{"formula": "HfSiO4", "sg": "I41/amd", "case": "La on Hf's site next to interstitial H, charge +1, spin 1/2, about C1 symmetry, nucleus: O with 1 Si at 1.65 Å and 1 Hf at 2.08 Å, with the most spin", "xc": "r²SCAN on HSE06 geometries", "remark": "the defect's images may have set the spin's place", "quadrupole coupling eQVzz/h of ¹⁷O [MHz]": -7.61, "net spin on the atom (in its Voronoi cell) [electrons]": 0.490}
{"formula": "otherwise H-saturated Ge(110) surface", "case": "band of the bend of GeH bonded to three Ge (4 modes per cell) beside the reacting site before the step H2S(g) → SH* + H* (at two bonded surface atoms (bare Ge and bare Ge)), simulation cell of 1.4 nm²", "xc": "r²SCAN+rVV10", "harmonic wavenumber (intensity-weighted mean) [cm-1]": 576, "harmonic wavenumber with D in place of H [cm-1]": 411}
{"formula": "I-covered W(110) at a coverage of 7.1 I atoms/nm², starting from the clean surface", "case": "cell area 0.85 nm²", "xc": "r²SCAN+rVV10", "mean Bader charge before the modification (surface W bonded to 1 I of the added atoms) [e]": -0.07, "mean Bader charge after the modification (surface W bonded to 1 I of the added atoms) [e]": 0.15, "mean length of the intact back bonds to W before the modification (surface W bonded to 1 I of the added atoms) [Å]": 2.717, "mean length of the intact back bonds to W after the modification (surface W bonded to 1 I of the added atoms) [Å]": 2.724}
{"formula": "a parallel bilayer of GaS in AbbA BccB stacking", "case": "at -2% biaxial strain, sites lettered from the bottom, anions in capitals", "xc": "HSE06 on r²SCAN+rVV10 geometries", "remark": "not checked against measurements", "valence band maximum relative to the vacuum above (at 0.20 of the way from Γ to K) [eV]": -6.656, "share of the valence band maximum on layer 1 from the bottom [%]": 49, "share of the valence band maximum on layer 2 from the bottom [%]": 51, "conduction band minimum relative to the vacuum above (at M) [eV]": -3.610, "share of the conduction band minimum on layer 1 from the bottom [%]": 49, "share of the conduction band minimum on layer 2 from the bottom [%]": 51}
{"formula": "HfN", "sg": "Fm-3m", "case": "freestanding (100) thin film (t = 0.45 nm), 2-atomic-layer-thick film", "xc": "RPBE on rescaled r²SCAN geometries", "remark": "not checked against measurements", "excess energy over the bulk crystal (0 K) [eV/atom]": 0.422, "excess energy per nominal surface area (0 K) [J/m²]": 1.30}
{"formula": "amorphous In-Ga oxide (In:Ga = 3:1)", "case": "O atom (bonded to 2 In and 1 Ga at 1.90 to 2.18 Å), defect-free, quenched sample 7", "xc": "HSE06 on r²SCAN geometries", "remark": "such values missed their lab check; a learned potential made the glass", "quadrupole coupling C_Q of ¹⁷O [MHz]": 4.74}
{"formula": "cubic diamond (C)", "case": "(H_i + N_C) complex, total magnetic moment 1 μB for q = +1 and 0 μB for q = 0", "xc": "r2SCAN", "remark": "such barriers missed their lab check, and real ones can be far lower", "classical capture barrier from the configuration-coordinate curves (hole capture at charge 0) [eV]": 0.00, "Marcus capture barrier (hole capture at charge 0) [eV]": 0.00}
{"formula": "amorphous Ga-Zn oxide (Ga:Zn = 2:1)", "case": "O atom (bonded to 3 Ga; 3.50 Å from the defect) at interstitial H (charge -1; as a hydroxyl; nearest metals Ga at 2.4 Å, Ga at 2.5 Å, Ga at 2.6 Å, Ga at 2.8 Å and Zn at 3.0 Å)", "xc": "HSE06 on r²SCAN geometries", "remark": "such values missed their lab check; a learned potential made the glass; metals trap two of the electrons; includes a lasting rearrangement of the glass", "quadrupole coupling C_Q of ¹⁷O [MHz]": 5.37}
{"formula": "ZrC", "sg": "Fm-3m", "case": "Bi_C center", "xc": "PBEsol on r²SCAN geometries", "remark": "not checked against measurements", "solution energy (against bulk Bi and diamond) [eV]": 6.51}
{"formula": "oxygen vacancy with incorporated nitrogen near the interface between amorphous Al2O3 and the amorphous InGaZn4O7 beneath it", "case": "at a depth of 0.2 Å in amorphous Al2O3 from interface 1", "xc": "TASK", "remark": "one site in one model; one charge is only metastable; the glass itself may hold the carrier; the passivant doesn't stay bonded at the defect; the defect moves or rebonds away from this site; includes a wider rearrangement of the stack; an unsure charge correction; the same calculation in HSE06 missed its lab check", "transition level above valence band of amorphous InGaZn4O7 (+5/+4) [eV]": -0.04}
{"formula": "Mn(C4H3O6)(H2O)3⁻ (aq)", "case": "octahedral, sextet, ligand bound by 1 alcohol O and 2 carboxyl O, protonated at alcohol O; ligand, in any protonation state: L-tartrate", "xc": "ωB97M-V/SMD//B3LYP-D4 with no outer waters", "HOMO energy [eV]": -8.076, "LUMO energy (may be a diffuse state) [eV]": 0.610, "continuum solvation energy [kJ/mol]": -503.1, "dipole moment (about the center of mass) [D]": 25.25}
{"formula": "B-Nb2O5", "sg": "C2/c", "case": "Ag_i center", "xc": "r2SCAN", "distance from the Ag atom to its nearest neighbour, O (charge +5) [Å]": 1.95, "distance from the Ag atom to its nearest neighbour, O (charge +4) [Å]": 1.98, "distance from the Ag atom to its nearest neighbour, O (charge +2) [Å]": 2.03, "distance from the Ag atom to its nearest neighbour, O (charge +1) [Å]": 2.07}